Computed values

Within GGA-PBEsol, CaPtGe (space group Imm2) (at 1.5 GPa) is found to have a calculated band-gap energy of 0.00 eV.

Within LDA, tetragonal CaCl4CsRb (space group #107) (+2.4% biaxial strain in the (001) plane) is found to have a calculated band-gap energy of 4.87 eV.

trigonal AlPSi (space group #156) (-1.5% uniaxial strain along [0001]) was studied in GW (G0W0@r²SCAN), where its calculated band-gap energy equals 1.82 eV.

Within HSE12s, rhombohedral IrSrZn2 (space group #160) (-4.5% biaxial strain in the (0001) plane, other dimensions held) is found to have a calculated band-gap energy of 0.00 eV.

Within HSE06+D3(BJ), Nb4C2SeSTe2 (space group Cm) (+1.5% biaxial strain in the (100) plane, other dimensions held) is found to have a calculated band-gap energy of 0.00 eV.

rhombohedral NbO6Ta2W (space group #146) was studied in HSE06, where its calculated band-gap energy equals 0.00 eV.

Within HSE06+D3(BJ), monoclinic Br3H3S3TiZr2 (space group #8) is found to have a calculated band-gap energy of 2.22 eV.

MnN (space group I4/mmm) was studied in LDA, where its calculated band-gap energy equals 0.00 eV.